Computed values

* rock-salt YSb [Fm-3m]: r2SCAN meta-GGA electronic density of states near the Fermi level (within about 0.2 eV) 0.111 states/eV per atom
* As₂Pd₂Sr [#129], (100) slab, slab thickness = 4.5 Å: DFT (PBE) electronic density of states near the Fermi level (within about 0.2 eV) 0.740 states/eV per atom
* B₂Co₂La [#139]: r2SCAN meta-GGA electronic density of states near the Fermi level (within about 0.2 eV) 0.394 states/eV per atom
* NbC (niobium(IV) carbide), slab model of the (001) surface, approximately 9 Å thick, with In on the outermost Nb sites: DFT (PBE) electronic density of states near the Fermi level (within about 0.2 eV) 0.309 states/eV per atom
* layered LiO₂Ti [#166], (112̄0) slab, slab thickness = 5.8 Å: r2SCAN meta-GGA electronic density of states near the Fermi level (within about 0.2 eV) 0.391 states/eV per atom
* NiSi (nickel monosilicide), slab model of the (100) surface, approximately 10 Å thick, with Ge on the outermost Si sites: DFT-LDA electronic density of states near the Fermi level (within about 0.2 eV) 0.417 states/eV per atom
* WC-type MoN [P-6m2], (11-20) surface, 4.3 Å film: DFT (PBEsol) electronic density of states near the Fermi level (within about 0.2 eV) 0.761 states/eV per atom
* B20 manganese silicide, (001) slab, slab thickness = 6.7 Å: DFT (PBE) electronic density of states near the Fermi level (within about 0.2 eV) 0.578 states/eV per atom, spin polarisation of the electronic states near the Fermi level -40.07 %, highest spin moment of any atom 2.711 μB
* PtSeTe [#156], (112̄0) slab, slab thickness = 7.8 Å: DFT (PBEsol) electronic density of states near the Fermi level (within about 0.2 eV) 0.687 states/eV per atom
* CaSi (calcium monosilicide), slab model of the (001) surface, approximately 10 Å thick, with Sr on the outermost Ca sites: r2SCAN meta-GGA (remark: doubtful) electronic density of states near the Fermi level (within about 0.2 eV) 0.221 states/eV per atom
* Al₂CoNi [#25], (110) slab, slab thickness = 8.7 Å: DFT (PBE) electronic density of states near the Fermi level (within about 0.2 eV) 0.889 states/eV per atom
* C₂TaTi [#123], (110) slab, slab thickness = 4.4 Å: DFT (PBEsol) electronic density of states near the Fermi level (within about 0.2 eV) 0.361 states/eV per atom
* Na2Li4InSb [R-3m], (10-10) surface, 6.9 Å film: DFT (PBEsol) electronic density of states near the Fermi level (within about 0.2 eV) 0.410 states/eV per atom
* Co₂B (dicobalt boride) [#140], (101) slab, slab thickness = 4.8 Å: DFT (PBE) electronic density of states near the Fermi level (within about 0.2 eV) 1.254 states/eV per atom, spin polarisation of the electronic states near the Fermi level -64.76 %, highest spin moment of any atom 1.195 μB
* TiOCl (titanium(III) oxide chloride) [#59]: r2SCAN+rVV10 electronic density of states near the Fermi level (within about 0.2 eV) 0.514 states/eV per atom
* Ag, (111) film, about 7 Å thick, with Fe for the outermost Ag: WC electronic density of states near the Fermi level (within about 0.2 eV) 1.687 states/eV per atom, spin polarisation of the electronic states near the Fermi level -79.14 %, highest spin moment of any atom 3.147 μB
* WC-type niobium mononitride [#187], (112̄0) slab, slab thickness = 7.3 Å: DFT (PBE) electronic density of states near the Fermi level (within about 0.2 eV) 0.535 states/eV per atom
* N₃NbTi₂ [#139]: optB86b-vdW electronic density of states near the Fermi level (within about 0.2 eV) 0.447 states/eV per atom
* NiS (nickel monosulfide), slab model of the (001) surface, film thickness ~14 Å: DFT (PBEsol) electronic density of states near the Fermi level (within about 0.2 eV) 0.793 states/eV per atom
* hcp elemental iron [#194], (112̄0) slab, slab thickness = 7.3 Å: DFT (PBEsol) (remark: doubtful) electronic density of states near the Fermi level (within about 0.2 eV) 2.208 states/eV per atom
* HfP (hafnium monophosphide) [#225]: DFT (PBE) electronic density of states near the Fermi level (within about 0.2 eV) 0.412 states/eV per atom, average electron speed at the Fermi level 8.905 10⁵ m/s
* rocksalt lanthanum monosulphide, (001) slab, slab thickness = 14.5 Å: DFT (PBEsol) electronic density of states near the Fermi level (within about 0.2 eV) 0.457 states/eV per atom
* GaInSb₂ [#8]: PBEsol+D3(BJ) electronic density of states near the Fermi level (within about 0.2 eV) 0.393 states/eV per atom
* C54-titanium disilicide, (001) slab, slab thickness = 8.5 Å: r2SCAN meta-GGA electronic density of states near the Fermi level (within about 0.2 eV) 0.682 states/eV per atom
* Ag₂BiInLi₄ [#160]: r2SCAN+SOC electronic density of states near the Fermi level (within about 0.2 eV) 0.242 states/eV per atom
* Pd (palladium), (111) slab, slab thickness = 17.9 Å: r2SCAN meta-GGA electronic density of states near the Fermi level (within about 0.2 eV) 1.987 states/eV per atom
* Ca2CuO3 [Immm], (001) surface, 18.1 Å film: r2SCAN+D3(BJ) (remark: doubtful) electronic density of states near the Fermi level (within about 0.2 eV) 0.111 states/eV per atom
* AsNbPTa [#44]: r2SCAN+rVV10 electronic density of states near the Fermi level (within about 0.2 eV) 0.131 states/eV per atom
* C₂NbZr [#166], (112̄0) slab, slab thickness = 6.4 Å: r2SCAN meta-GGA electronic density of states near the Fermi level (within about 0.2 eV) 0.393 states/eV per atom
* Pb₂W [#180]: DFT (PBEsol) electronic density of states near the Fermi level (within about 0.2 eV) 0.621 states/eV per atom
* Cu₅Zn₂ [#166]: r2SCAN meta-GGA electronic density of states near the Fermi level (within about 0.2 eV) 0.276 states/eV per atom
* AsCdPSn [#160], (112̄0) slab, slab thickness = 6.4 Å: DFT (PBEsol) (remark: doubtful) electronic density of states near the Fermi level (within about 0.2 eV) 0.341 states/eV per atom